DFT results

Task: estimate the r²SCAN result for a substitutional Sr impurity at the Hf site paired with a substitutional Sr impurity at the Hf site in polar orthorhombic HfO2 (Pca21) (remark: the host may rearrange around Sr_Hf–Sr_Hf(+2); the host may rearrange around Sr_Hf(+1)).
Answer: pairing energy (Sr(Hf)^{•} + Sr(Hf)^{•} -> (Sr(Hf)–Sr(Hf))^{••}, > 0 is attractive) 0.13 eV